Calculated properties

Tc_Si in 4H-SiC (4H polytype, charge 0, spin 1/2, on the quasi-cubic site of Si, about C1 symmetry, nucleus: Tc with 4 C at 1.97 to 2.04 Å, part of the defect and with the most spin) was studied in PBEsol on HSE06 geometries (remark: not checked against measurements), where its quadrupole coupling constant CQ of ⁹⁹Tc equals -31.0 MHz. gaseous GaMe(tBu) (name: (tert-butyl)(methyl)gallium) was studied in G0W0@ωB97X-D3(BJ)//ωB97X-D3(BJ) (remark: not checked against measurements), where its electron binding energy of occupied level 13, numbered downward from the highest with degenerate levels taken together equals 21.7 eV, its electron binding energy of occupied level 14, numbered downward from the highest with degenerate levels taken together equals 22.2 eV, its electron binding energy of occupied level 15, numbered downward from the highest with degenerate levels taken together equals 25.3 eV, its electron binding energy of occupied level 16, numbered downward from the highest with degenerate levels taken together equals 25.3 eV and its electron binding energy of occupied level 17, numbered downward from the highest with degenerate levels taken together equals 25.6 eV. An O atom (bonded to 2 Si at 1.64 to 1.67 Å with an angle of 141°; 3.4 Å from the defect's centre; 1.0 Å into the amorphous SiO2 from the Si/SiO2 interface at the channel's upper face) at a Si dangling bond (backed by three Si) (charge 0; spin moment 1 μB; 0.6 Å into the Si from the Si/SiO2 interface at the channel's upper face) in a stack of ZrO₂/SiO₂/(001) Si heterostructure was studied in r2SCAN ΔSCF on HSE06 geometries (remark: atoms' shifts narrowly missed their lab check; one small model of the interface; the mean of any spin-split line), where its O 1s binding energy shift with respect to the same atom without the defect equals -0.02 eV. Within rev-vdW-DF2, adsorbed Al(CH₂CHCH₂)I₂ on Al-terminated Ni₂Al₃(10-11) is found to have a ΔZPE of adsorption of -0.03 eV, a net QTAIM charge on the adsorbate of -2.32 e, a change in work function due to adsorption of one adsorbate per 1.21 nm² of 0.39 eV and a highest harmonic wavenumber of the adsorbate of 2955 cm-1.